Relaxed structures from a DFT study of an Al vacancy near the interface of Al2O3 on Al0.25Ga0.75N(0001)

They can include metastable forms and reference structures, such as a clean host or a free molecule. Learned potentials proposed many of the starting structures, and made any amorphous part.

A periodic cell (Al70Ga56H4N75O79, charge +4, net moment 1 μB), relaxed in HSE06:
284
Lattice="11.4785 0 0 -0.4415 11.47 0 -0.3357 -0.4538 23.5157" pbc="T T T"
N 3.482 0.889 0.03
N 5.57 3.18 0.044
N 8.702 2.404 0.135
N 2.522 3.999 0.124
N 10.93 4.807 0.087
N 7.826 5.499 0.069
N 0.792 10.09 0.074
N 0.349 1.682 0.236
N 4.704 6.293 0.195
N 6.908 8.591 0.189
N 3.942 9.325 0.245
N 6.523 0.16 0.303
N 1.729 7.085 0.264
N 10.028 7.847 0.324
N 9.106 10.923 0.341
Al 5.177 1.463 0.69
Ga 2.188 2.186 0.682
Ga 10.442 3.032 0.685
Ga 7.333 3.726 0.654
Ga 4.324 4.472 0.727
Ga 1.199 5.265 0.746
Ga 2.567 10.61 0.71
Al 8.261 0.728 0.84
Ga 9.552 6.005 0.775
Ga 6.525 6.764 0.759
Al 3.481 7.572 0.821
Ga 0.342 8.338 0.815
Al 5.655 9.835 0.839
Ga 10.942 11.323 0.778
Ga 8.648 9.082 0.868
N 8.213 0.695 2.735
N 5.173 1.398 2.654
N 10.468 3.004 2.657
N 7.376 3.735 2.676
N 4.319 4.501 2.708
N 1.213 5.321 2.724
N 9.589 6.024 2.746
N 6.508 6.799 2.732
N 3.386 7.557 2.727
N 5.648 9.892 2.744
N 2.553 10.649 2.695
N 2.146 2.178 2.762
N 0.376 8.297 2.779
N 8.701 9.076 2.803
N 10.925 11.36 2.791
Al 3.474 0.892 3.237
Ga 0.293 1.742 3.181
Ga 2.551 4.055 3.239
Al 6.486 0.182 3.307
Ga 8.7 2.492 3.309
Ga 5.63 3.2 3.285
Ga 10.924 4.772 3.332
Ga 7.816 5.505 3.33
Ga 4.748 6.289 3.323
Al 1.671 7.047 3.343
Ga 10.049 7.801 3.348
Ga 3.87 9.349 3.317
Ga 0.834 10.075 3.304
Ga 9.081 10.873 3.288
Ga 6.931 8.568 3.376
N 6.506 0.18 5.23
N 3.416 0.866 5.21
N 0.273 1.75 5.235
Ga 2.1 2.199 5.314
N 8.761 2.476 5.278
N 5.627 3.212 5.27
N 2.535 4.01 5.264
N 10.916 4.724 5.298
N 7.802 5.541 5.303
N 4.781 6.31 5.303
N 1.651 7.041 5.264
N 10.025 7.844 5.322
N 6.976 8.561 5.348
N 3.826 9.384 5.296
N 0.819 10.126 5.328
N 9.132 10.839 5.318
Ga 11.356 -0.079 5.407
Ga 8.264 0.706 5.876
Ga 5.176 1.439 5.858
Al 10.461 2.999 5.913
Ga 7.406 3.737 5.901
Ga 4.321 4.509 5.861
Ga 1.187 5.263 5.91
Ga 9.588 6.026 5.903
Al 6.522 6.798 5.881
Ga 3.421 7.571 5.885
Ga 0.325 8.316 5.898
Al 8.719 9.071 5.891
Ga 5.628 9.864 5.878
Al 2.546 10.62 5.883
N 5.126 1.451 7.834
N 10.431 2.998 7.777
N 4.249 4.477 7.818
N 6.527 6.792 7.781
N 8.753 9.092 7.805
N 5.595 9.884 7.845
N 2.558 10.592 7.823
N 8.275 0.717 7.861
N 7.418 3.686 7.865
N 1.227 5.232 7.904
N 9.61 6.033 7.855
N 3.421 7.606 7.857
N 0.334 8.319 7.872
N 0.706 1.744 8.133
N 1.688 2.296 8.18
Ga 4.77 6.295 8.412
Ga 6.93 8.573 8.432
Ga 6.489 0.198 8.504
Al 8.777 2.467 8.461
Ga 5.627 3.245 8.454
Ga 10.87 4.708 8.509
Ga 7.842 5.511 8.464
Ga 1.679 7.021 8.509
Ga 10.043 7.777 8.532
Al 3.921 9.314 8.463
Al 2.597 4.188 8.564
Ga 8.853 10.788 8.602
Ga 3.61 0.708 8.661
Ga 1.074 9.81 8.71
N 8.778 2.458 10.347
N 4.765 6.273 10.326
N 3.847 9.416 10.35
N 5.595 3.267 10.377
N 2.643 3.974 10.407
N 7.806 5.536 10.413
N 6.941 8.709 10.358
N 9.243 10.871 10.428
N 6.462 0.212 10.456
N 3.372 0.886 10.521
N 10.865 4.694 10.479
N 1.688 7.024 10.471
N 10.063 7.753 10.464
N 0.863 10.025 10.552
Ga 7.401 3.721 10.93
Ga 1.2 5.206 10.939
N 0.299 1.649 10.975
Al 4.403 4.567 11.026
Ga 6.503 6.861 10.981
Ga 3.497 7.585 10.994
Ga 8.741 9.069 11.048
Al 5.598 9.909 11.015
Ga 8.28 0.709 11.096
Ga 5.163 1.532 11.1
Al 10.399 2.978 11.125
Ga 2.145 2.253 11.203
Ga 9.52 6.003 11.211
Ga 0.321 8.197 11.227
Al 2.577 10.577 11.194
Ga -0.518 11.215 11.309
H 8.363 0.577 12.619
O 7.321 3.328 12.738
O 1.173 4.999 12.741
O 6.613 7.39 12.716
O 5.301 9.937 12.735
O 4.756 4.767 12.767
O 3.89 7.487 12.775
O 9.082 8.947 12.839
O 4.713 2.032 12.862
O 10.364 3.02 12.92
O 2.579 10.77 12.942
O 8.998 6.105 13.022
O -0.232 10.65 13.038
O 1.898 2.47 13.057
O 0.252 7.838 13.077
Al 8.161 7.642 13.6
Al 5.694 3.38 13.669
Al 0.467 3.618 13.74
Al 5.336 8.319 13.728
Al 8.701 2.86 13.83
Al 4.021 6.053 13.819
Al 0.866 6.361 13.852
Al 4.151 10.76 13.895
Al 10.575 9.142 14.044
Al 3.325 2.163 14.069
Al 1.14 11.119 14.26
O 8.699 1.251 14.61
O -0.353 5.302 14.588
O 2.45 6.158 14.667
O 5.56 0.43 14.833
Al 9.348 5.702 14.834
O 6.984 8.575 14.765
O 4.197 3.522 14.874
O 5.136 6.801 14.911
O 4.261 9.317 14.892
O 3.126 0.639 15.004
O 9.636 7.6 14.99
O 0.45 0.783 15.091
O 6.763 2.913 15.072
O 9.044 3.96 15.1
O 0.739 9.6 15.15
O 9.478 10.19 15.146
Al 10.172 0.443 15.293
O 0.872 3.347 15.441
Al 7.071 1.075 15.466
O 7.54 5.866 15.524
Al 8.007 9.555 15.878
Al 6.529 7.245 16.033
Al 7.515 4.156 16.216
Al 4.548 0.754 16.397
Al -0.105 4.748 16.364
Al 2.384 6.357 16.441
O 7.277 11.024 16.439
Al 0.552 1.936 16.591
Al 4.358 3.86 16.626
Al 4.048 9.036 16.587
O 10.309 1.316 16.788
O 9.764 5.693 16.82
O 0.739 6.199 16.795
O 2.542 8.101 16.751
Al 0.995 9.07 16.805
Al 9.658 7.468 16.946
O 7.998 8.164 16.984
O 6.171 1.361 17.052
O 3.812 2.258 17.133
O 5.939 4.429 17.234
O 5.322 7.943 17.238
O 3.261 5.104 17.312
O 10.803 8.779 17.323
O 3.973 10.666 17.323
O -0.193 3.432 17.585
O 8.496 3.722 17.697
Al 7.166 0.308 17.965
O 1.521 1.339 18.022
Al 9.611 2.4 17.98
O 1.567 9.799 18.374
Al 9.078 5.252 18.589
O 8.493 1.12 18.674
Al 3.237 2.227 18.808
O 9.725 7.09 18.871
Al 5.068 7.587 18.962
Al 10.287 9.24 18.985
Al 1.526 -0.088 19.111
Al 5.882 4.555 19.061
O 5.905 10.719 19.111
O 8.688 10.027 19.24
Al 4.092 10.573 19.236
O -0.629 10.94 19.189
O 2.102 3.591 19.251
Al 2.919 5.222 19.259
O 4.64 5.925 19.324
O 1.667 6.564 19.343
O 3.744 8.735 19.29
Al 0.28 3.356 19.363
O 3.393 0.524 19.489
O 10.556 2.067 19.5
O 4.769 3.2 19.518
Al 1.943 8.365 19.534
Al 9.849 0.401 19.581
O 10.634 4.835 19.551
O 7.515 5.134 19.584
Al -0.187 6.582 19.714
Al 7.108 9.614 19.739
O 6.495 8.022 19.819
O 0.108 8.437 19.967
O 1.577 -0.348 21.034
O 6.685 1.98 21.217
O 0.533 3.512 21.243
O 3.023 5.051 21.185
O 3.981 10.535 21.208
O 9.287 0.532 21.307
O 3.401 2.202 21.442
Al 5.207 2.851 21.378
O 5.778 4.667 21.421
O 2.036 8.58 21.356
Al 3.179 0.377 21.525
O 8.905 3.766 21.474
Al 7.571 5.047 21.5
O 10.815 6.303 21.473
O 7.225 9.676 21.514
O 8.007 6.84 21.617
O 4.82 7.556 21.603
O 10.018 9.204 21.643
Al 0.463 9.514 21.614
Al 8.306 2.038 21.741
Al 2.231 3.554 21.728
Al 10.569 4.473 21.659
Al 6.616 7.99 21.745
Al 4.462 5.813 21.829
Al 3.666 8.916 21.881
Al 9.614 7.465 22.004
Al 8.737 10.396 22.019
H 0.018 1.194 22.73
H 6.21 -0.324 22.793
H 1.371 6.667 22.76

A periodic cell (Al70Ga56H4N75O79, charge +4, net moment 1 μB), relaxed in HSE06:
284
Lattice="11.4785 0 0 -0.4415 11.47 0 -0.3357 -0.4538 23.5157" pbc="T T T"
N 3.47 0.895 0.025
N 5.553 3.185 0.066
N 2.514 4.005 0.119
N 10.93 4.802 0.115
N 7.818 5.503 0.076
N 0.786 10.101 0.099
N 0.335 1.685 0.237
N 8.698 2.409 0.158
N 4.689 6.294 0.217
N 6.896 8.597 0.198
N 6.504 0.169 0.325
N 1.716 7.084 0.288
N 10.021 7.85 0.334
N 3.925 9.333 0.262
N 9.099 10.931 0.361
Al 5.148 1.47 0.724
Ga 2.172 2.192 0.701
Ga 10.444 3.023 0.725
Ga 7.318 3.73 0.667
Ga 2.558 10.634 0.747
Ga 4.298 4.471 0.762
Ga 1.204 5.256 0.785
Ga 9.545 6.005 0.785
Ga 6.513 6.767 0.771
Al 3.466 7.579 0.842
Ga 0.335 8.347 0.834
Ga 10.938 11.342 0.815
Al 8.245 0.732 0.858
Ga 8.639 9.087 0.878
Al 5.641 9.841 0.854
N 5.127 1.405 2.691
N 2.129 2.185 2.707
N 10.473 2.996 2.701
N 7.358 3.742 2.686
N 4.279 4.5 2.744
N 6.489 6.805 2.742
N 3.371 7.573 2.744
N 2.537 10.683 2.736
N 8.187 0.701 2.75
N 1.219 5.308 2.76
N 9.577 6.031 2.755
N 0.367 8.303 2.797
N 8.687 9.085 2.813
N 5.63 9.9 2.757
N 10.916 11.383 2.833
Al 6.451 0.196 3.32
Al 3.407 0.948 3.333
Ga 0.342 1.766 3.27
Ga 8.686 2.497 3.307
Ga 5.605 3.207 3.3
Ga 2.522 3.988 3.336
Ga 10.921 4.782 3.338
Ga 7.801 5.513 3.332
Ga 4.723 6.29 3.334
Ga 3.848 9.37 3.334
Ga 0.821 10.086 3.33
Ga 9.068 10.887 3.298
Al 1.662 7.044 3.359
Ga 10.038 7.811 3.353
Ga 6.913 8.577 3.381
N 6.473 0.196 5.242
N 3.34 0.918 5.3
N 0.262 1.756 5.32
N 8.73 2.487 5.28
N 5.606 3.223 5.28
N 2.501 3.963 5.335
N 10.902 4.745 5.307
N 7.787 5.555 5.305
N 4.762 6.321 5.312
N 1.642 7.048 5.281
N 10.012 7.859 5.329
N 3.805 9.405 5.312
N 9.105 10.849 5.329
Ga 11.333 -0.071 5.427
N 6.958 8.574 5.356
N 0.797 10.133 5.355
Ga 8.232 0.714 5.866
Ga 5.133 1.453 5.881
Ga 2.024 2.198 5.937
Al 10.437 3.011 5.855
Ga 7.374 3.753 5.887
Ga 4.291 4.516 5.869
Ga 1.19 5.264 5.921
Ga 9.573 6.044 5.891
Al 6.503 6.809 5.878
Ga 3.411 7.59 5.893
Ga 0.316 8.321 5.903
Al 8.701 9.083 5.886
Ga 5.606 9.88 5.881
Al 2.524 10.644 5.912
N 10.273 3.153 7.728
N 4.252 4.505 7.822
N 6.523 6.809 7.779
N 8.748 9.11 7.81
N 8.247 0.728 7.862
N 5.097 1.466 7.856
N 7.394 3.715 7.857
N 1.242 5.226 7.923
N 9.594 6.068 7.85
N 3.425 7.638 7.868
N 0.335 8.31 7.884
N 5.588 9.899 7.85
N 2.547 10.62 7.851
N 1.951 2.227 8.121
Al 8.683 2.474 8.447
Ga 5.602 3.258 8.439
Ga 4.76 6.306 8.404
Ga 6.913 8.588 8.415
Ga 6.43 0.217 8.502
Al 2.597 4.065 8.531
Ga 10.895 4.808 8.498
Ga 7.83 5.53 8.454
Ga 1.704 7.01 8.5
Ga 10.043 7.804 8.525
Al 3.906 9.364 8.469
Ga 3.415 0.894 8.599
Ga 8.833 10.808 8.578
Ga 1.09 9.802 8.695
N 0.718 2.05 8.765
N 0.616 2.123 10.016
N 8.802 2.458 10.315
N 4.806 6.31 10.32
N 6.939 8.72 10.346
N 5.624 3.275 10.37
N 2.741 4.073 10.41
N 7.828 5.542 10.409
N 3.859 9.432 10.362
N 9.244 10.88 10.422
N 6.492 0.22 10.462
N 3.406 0.881 10.527
N 10.904 4.752 10.463
N 1.729 7.034 10.47
N 10.077 7.772 10.467
N 0.888 10.003 10.559
Ga 7.415 3.73 10.921
Ga 1.271 5.22 10.93
Al 10.439 3.021 10.967
Al 4.465 4.61 11.009
Ga 6.522 6.871 10.976
Ga 3.534 7.606 10.992
Ga 8.698 9.029 11.046
Al 5.603 9.923 11.012
Ga 8.28 0.733 11.099
Ga 5.18 1.531 11.074
Ga 2.308 2.343 11.115
Ga 9.534 6.016 11.207
Ga 0.358 8.121 11.238
Al 2.606 10.603 11.198
Ga 10.868 10.828 11.352
H 8.431 0.602 12.614
O 7.348 3.272 12.714
O 1.212 4.982 12.728
O 6.652 7.405 12.708
O 5.334 9.94 12.736
O 4.709 2.031 12.842
O 10.45 2.914 12.765
O 4.829 4.774 12.756
O 3.935 7.487 12.771
O 9.112 8.955 12.83
O 1.875 2.408 12.943
O 9.015 6.106 13.009
O 2.59 10.742 12.955
O 0.275 7.806 13.091
O -0.23 10.631 13.077
Al 8.19 7.643 13.604
Al 8.762 2.801 13.747
Al 5.702 3.358 13.653
Al 0.491 3.582 13.675
Al 5.368 8.317 13.729
Al 4.07 6.045 13.803
Al 0.894 6.322 13.872
Al 4.175 10.746 13.888
Al 3.301 2.161 14.027
Al 10.6 9.091 14.102
Al 1.178 11.106 14.282
O -0.352 5.234 14.529
O 8.714 1.229 14.595
O 2.5 6.141 14.639
O 5.561 0.427 14.829
O 4.171 3.52 14.841
Al 9.362 5.667 14.813
O 7.012 8.569 14.765
O 5.17 6.795 14.907
O 4.29 9.311 14.892
O 3.117 0.654 14.993
O 9.044 3.919 15.016
O 9.668 7.583 14.975
O 0.459 0.756 15.081
O 6.735 2.897 15.068
O 0.752 9.578 15.154
O 9.493 10.166 15.162
Al 10.183 0.42 15.296
O 0.908 3.309 15.379
Al 7.075 1.072 15.46
O 7.566 5.848 15.504
Al 8.017 9.543 15.895
Al 6.554 7.228 16.034
Al 7.518 4.132 16.178
Al -0.072 4.733 16.318
Al 4.554 0.757 16.394
Al 2.422 6.362 16.407
O 7.288 11.017 16.435
Al 0.578 1.925 16.573
Al 4.356 3.856 16.598
O 0.751 6.234 16.647
Al 4.074 9.038 16.59
O 2.572 8.098 16.741
O 10.326 1.318 16.771
O 9.795 5.659 16.77
Al 1.012 9.037 16.81
Al 9.681 7.434 16.945
O 6.183 1.351 17.048
O 8.02 8.133 16.973
O 3.825 2.258 17.128
O 5.941 4.426 17.208
O 5.346 7.942 17.237
O 3.254 5.094 17.292
O 10.813 8.76 17.319
O 3.979 10.667 17.32
O -0.147 3.431 17.55
O 8.511 3.71 17.654
Al 7.173 0.3 17.965
O 1.537 1.322 18.001
Al 9.623 2.391 17.962
O 1.562 9.781 18.375
Al 9.084 5.228 18.573
O 8.506 1.115 18.662
Al 3.259 2.227 18.811
O 9.723 7.044 18.835
Al 5.884 4.548 19.039
Al 5.071 7.585 18.962
Al 10.303 9.259 18.972
Al 1.54 -0.091 19.106
O 5.912 10.714 19.114
O 2.112 3.587 19.24
O 8.695 10.018 19.231
Al 4.096 10.566 19.246
O -0.622 10.951 19.179
Al 2.922 5.22 19.254
O 4.643 5.919 19.295
O 1.65 6.556 19.309
O 3.739 8.728 19.282
Al 0.291 3.363 19.351
O 3.398 0.519 19.485
O 10.568 2.072 19.476
O 4.783 3.195 19.516
O 10.642 4.823 19.521
Al 1.934 8.356 19.541
Al 9.857 0.409 19.587
O 7.519 5.108 19.573
Al -0.205 6.569 19.716
O 6.49 8.026 19.829
Al 7.117 9.613 19.751
O 0.089 8.423 19.966
O 1.58 -0.356 21.03
O 6.687 1.989 21.237
O 0.535 3.519 21.234
O 3.023 5.057 21.177
O 3.973 10.525 21.21
O 9.291 0.537 21.31
O 3.401 2.206 21.435
Al 5.206 2.857 21.393
O 5.771 4.675 21.431
O 2.024 8.57 21.36
Al 3.175 0.377 21.542
O 8.909 3.765 21.484
Al 7.568 5.045 21.503
O 10.793 6.288 21.469
O 7.238 9.675 21.522
O 8 6.841 21.616
O 4.808 7.554 21.612
Al 0.459 9.52 21.637
Al 2.231 3.559 21.737
Al 10.572 4.46 21.694
O 10.022 9.207 21.66
Al 8.306 2.041 21.767
Al 6.608 7.993 21.757
Al 4.452 5.811 21.857
Al 3.652 8.914 21.901
Al 9.608 7.464 22.015
Al 8.743 10.404 22.041
H -0.011 1.193 22.732
H 6.183 -0.303 22.815
H 1.358 6.655 22.783

A periodic cell (Al70Ga56H4N75O79, charge +3), relaxed in HSE06:
284
Lattice="11.4785 0 0 -0.4415 11.47 0 -0.3357 -0.4538 23.5157" pbc="T T T"
N 3.485 0.89 0.026
N 5.573 3.181 0.044
N 8.707 2.405 0.134
N 2.525 4.001 0.12
N 10.935 4.808 0.085
N 7.831 5.5 0.068
N 0.796 10.092 0.073
N 0.351 1.683 0.228
N 4.708 6.294 0.193
N 6.912 8.593 0.189
N 3.945 9.328 0.245
N 6.525 0.161 0.303
N 1.732 7.087 0.264
N 10.033 7.848 0.321
N 9.109 10.923 0.337
Al 5.178 1.464 0.693
Ga 2.19 2.187 0.684
Ga 10.448 3.032 0.687
Ga 7.337 3.727 0.656
Ga 4.325 4.473 0.729
Ga 1.204 5.265 0.749
Ga 2.57 10.614 0.714
Al 8.264 0.729 0.841
Ga 9.557 6.006 0.776
Ga 6.529 6.764 0.761
Al 3.484 7.573 0.822
Ga 0.346 8.341 0.818
Al 5.659 9.836 0.841
Ga 10.946 11.327 0.78
Ga 8.653 9.083 0.869
N 8.215 0.694 2.732
N 5.173 1.398 2.656
N 2.15 2.179 2.742
N 10.474 3.003 2.656
N 7.379 3.736 2.673
N 4.32 4.501 2.708
N 1.219 5.32 2.723
N 9.593 6.025 2.744
N 6.512 6.799 2.732
N 3.39 7.559 2.726
N 5.652 9.892 2.744
N 2.555 10.653 2.698
N 0.38 8.299 2.779
N 8.706 9.078 2.801
N 10.929 11.363 2.788
Al 3.47 0.901 3.247
Ga 0.304 1.745 3.193
Ga 2.553 4.046 3.248
Al 6.488 0.183 3.31
Ga 8.703 2.491 3.31
Ga 5.633 3.201 3.289
Ga 10.929 4.772 3.336
Ga 7.821 5.504 3.336
Ga 4.751 6.289 3.328
Al 1.674 7.047 3.347
Ga 3.873 9.351 3.322
Ga 0.835 10.079 3.311
Ga 9.086 10.875 3.293
Ga 10.053 7.801 3.354
Ga 6.935 8.569 3.38
N 6.508 0.179 5.23
N 3.413 0.871 5.216
N 0.276 1.753 5.237
N 8.76 2.474 5.269
N 5.63 3.212 5.269
N 2.539 4.01 5.263
N 10.92 4.725 5.293
N 7.806 5.54 5.303
N 4.786 6.31 5.303
N 1.655 7.042 5.264
N 10.029 7.846 5.323
N 6.981 8.561 5.348
N 3.829 9.384 5.296
N 0.822 10.129 5.332
N 9.135 10.84 5.317
Ga 11.358 -0.075 5.423
Ga 2.098 2.202 5.383
Ga 8.266 0.708 5.884
Ga 5.18 1.439 5.867
Al 10.456 3.003 5.928
Ga 7.41 3.735 5.911
Ga 4.326 4.509 5.869
Ga 1.189 5.262 5.92
Ga 9.594 6.024 5.914
Al 6.527 6.798 5.888
Ga 3.424 7.57 5.893
Ga 0.329 8.315 5.908
Al 8.723 9.072 5.9
Ga 5.632 9.864 5.886
Al 2.55 10.62 5.893
N 5.13 1.448 7.836
N 10.396 3.015 7.764
N 4.256 4.478 7.819
N 6.532 6.793 7.784
N 8.759 9.099 7.808
N 5.599 9.88 7.847
N 2.568 10.588 7.825
N 8.274 0.717 7.859
N 7.411 3.687 7.869
N 1.233 5.224 7.903
N 9.614 6.038 7.858
N 3.425 7.601 7.859
N 0.34 8.318 7.874
N 1.755 2.297 8.116
N 0.797 1.714 8.228
Ga 4.776 6.292 8.42
Ga 6.939 8.573 8.442
Ga 6.495 0.197 8.512
Al 8.784 2.47 8.473
Ga 5.629 3.244 8.467
Ga 10.866 4.688 8.518
Ga 7.849 5.506 8.472
Ga 1.679 7.013 8.518
Ga 10.048 7.777 8.54
Al 3.925 9.308 8.471
Al 2.606 4.181 8.572
Ga 8.859 10.798 8.617
Ga 3.625 0.697 8.681
Ga 1.082 9.809 8.722
N 4.769 6.265 10.332
N 8.78 2.452 10.356
N 5.603 3.264 10.387
N 2.647 3.964 10.409
N 7.811 5.53 10.417
N 6.946 8.7 10.364
N 3.855 9.406 10.354
N 9.239 10.864 10.435
N 6.462 0.207 10.459
N 3.385 0.88 10.53
N 10.868 4.681 10.481
N 1.689 7.016 10.476
N 10.067 7.746 10.469
N 0.872 10.014 10.556
N 0.31 1.639 10.759
Ga 7.419 3.709 10.939
Ga 1.201 5.188 10.936
Al 4.395 4.553 11.03
Ga 6.509 6.853 10.984
Ga 3.496 7.576 10.996
Ga 8.757 9.076 11.047
Al 5.603 9.904 11.016
Ga 8.289 0.704 11.096
Ga 5.157 1.53 11.106
Al 10.479 2.893 11.085
Ga 2.043 2.213 11.165
Ga 9.535 5.982 11.208
Ga 0.324 8.21 11.224
Al 2.579 10.576 11.193
Ga -0.04 -0.145 11.263
H 8.334 0.57 12.622
O 1.171 4.998 12.744
O 6.609 7.382 12.722
O 5.303 9.928 12.737
O 7.339 3.346 12.757
O 4.76 4.768 12.769
O 3.883 7.476 12.781
O 9.079 8.949 12.842
O 4.75 2.027 12.878
O 10.379 3.03 12.91
O 2.589 10.769 12.943
O 8.999 6.109 13.021
O -0.224 10.66 13.012
O 1.923 2.476 13.059
O 0.25 7.846 13.076
Al 8.161 7.644 13.595
Al 5.711 3.39 13.671
Al 0.498 3.576 13.709
Al 5.329 8.31 13.724
Al 8.756 2.875 13.8
Al 4.012 6.041 13.826
Al 0.86 6.36 13.839
Al 4.157 10.759 13.894
Al 10.58 9.169 14.01
Al 3.345 2.169 14.051
Al 1.137 11.129 14.231
O 8.706 1.275 14.61
O -0.356 5.338 14.609
O 2.437 6.162 14.677
O 5.576 0.415 14.839
Al 9.347 5.709 14.825
O 6.978 8.576 14.766
O 4.192 3.541 14.872
O 5.128 6.797 14.916
O 4.255 9.312 14.89
O 3.142 0.65 15
O 9.618 7.607 14.995
O 0.454 0.79 15.084
O 6.737 2.921 15.098
O 9.041 3.967 15.099
O 0.746 9.618 15.146
O 9.483 10.198 15.134
Al 10.174 0.451 15.28
O 0.852 3.353 15.434
Al 7.076 1.092 15.461
O 7.537 5.869 15.531
Al 8.013 9.557 15.865
Al 6.526 7.249 16.03
Al 7.518 4.157 16.213
Al 4.551 0.753 16.387
Al -0.113 4.745 16.356
Al 2.372 6.349 16.45
O 7.293 11.03 16.432
Al 0.552 1.937 16.58
Al 4.369 3.864 16.62
Al 4.041 9.031 16.582
O 10.313 1.306 16.789
O 9.755 5.699 16.834
O 2.532 8.098 16.756
Al 0.996 9.088 16.797
O 0.744 6.163 16.858
Al 9.651 7.476 16.935
O 7.995 8.178 16.989
O 6.172 1.354 17.056
O 3.821 2.262 17.132
O 5.943 4.437 17.243
O 5.318 7.944 17.239
O 3.273 5.108 17.318
O 10.808 8.778 17.319
O 3.971 10.663 17.32
O -0.201 3.426 17.583
O 8.497 3.718 17.698
Al 7.174 0.302 17.956
O 1.523 1.342 18.019
Al 9.615 2.398 17.975
O 1.572 9.805 18.373
Al 9.081 5.254 18.582
O 8.496 1.117 18.674
Al 3.24 2.229 18.801
O 9.729 7.106 18.88
Al 5.069 7.588 18.961
Al 10.286 9.228 18.983
Al 1.526 -0.084 19.108
Al 5.887 4.557 19.062
O 5.909 10.715 19.105
O 2.104 3.592 19.249
O 8.692 10.026 19.245
Al 4.094 10.576 19.226
O -0.626 10.934 19.188
Al 2.924 5.222 19.256
O 4.645 5.929 19.334
O 3.747 8.738 19.292
Al 0.281 3.357 19.356
O 1.68 6.568 19.36
O 3.396 0.527 19.487
O 10.559 2.065 19.5
O 4.773 3.204 19.523
O 10.636 4.838 19.549
Al 1.947 8.37 19.532
Al 9.853 0.398 19.577
O 7.52 5.136 19.586
Al -0.179 6.583 19.705
Al 7.111 9.612 19.735
O 6.497 8.021 19.819
O 0.116 8.44 19.967
O 1.58 -0.343 21.032
O 6.689 1.984 21.218
O 0.536 3.513 21.238
O 3.029 5.047 21.186
O 3.986 10.539 21.206
O 9.29 0.533 21.305
O 3.405 2.202 21.443
Al 5.21 2.854 21.379
O 5.784 4.669 21.424
O 2.041 8.588 21.357
Al 3.182 0.379 21.524
O 8.91 3.767 21.474
Al 7.577 5.048 21.5
O 10.822 6.305 21.469
O 7.228 9.677 21.511
O 8.011 6.843 21.617
O 4.823 7.56 21.606
O 10.022 9.204 21.642
Al 0.467 9.518 21.612
Al 8.311 2.038 21.741
Al 2.234 3.554 21.727
Al 10.574 4.476 21.657
Al 6.619 7.992 21.745
Al 4.466 5.815 21.826
Al 3.671 8.921 21.881
Al 9.621 7.465 22
Al 8.741 10.396 22.017
H 0.019 1.194 22.722
H 6.211 -0.322 22.793
H 1.373 6.668 22.759
